Computed values

Within HSE06 hybrid DFT, Si replacing Hf (SiHf) in ordered Hf0.5Zr0.5O2 [P-1] (ordered alloy) is found to have a distance from the Si atom to its nearest neighbour, O (charge +4) of 1.67 Å, a displacement of the Si atom from the lattice site (charge +4) of 0.58 Å, a distance from the Si atom to its nearest neighbour, O (charge +2) of 1.64 Å, a displacement of the Si atom from the lattice site (charge +2) of 0.64 Å, a distance from the Si atom to its nearest neighbour, O (charge 0) of 1.64 Å and a displacement of the Si atom from the lattice site (charge 0) of 0.54 Å.
Within HSE06 hybrid DFT, Si replacing O (SiO) in anatase (TiO2) (remark: this charge state isn't settled) is found to have a distance from the Si atom to its nearest neighbour, O (charge +6) of 1.68 Å and a displacement of the Si atom from the lattice site (charge +6) of 1.85 Å.